Simulation summary

r2SCAN+rVV10 run on Si dangling bond back-bonded to three O atoms near the interface of SiO2 on Si0.75Ge0.25(001) strained to Si, 3.6 Å into the amorphous SiO2 from interface 2, total charge 0, reaction: Si• + H2O → Si-OH + H (remark: one path at one site in one model; the bonds that change differ from those named; the released atom ends up bonded, not free; more than one step, with one saddle converged; not checked against measurements) finished: E_TS relative to neutral DB + H2O(g) = -0.12 eV